| Crystal | Symmetry | System | Method | Average Ni 2p3/2 screening shift [eV] |
|---|---|---|---|---|
| LaNi | Cmcm | element: Ni | r2SCAN | -0.12 |
| La2Ni4GeP3 | P4mm | - | r2SCAN | -0.10 |
| LaNi2N2 | I-4m2 | element: Ni | r2SCAN | -0.60 |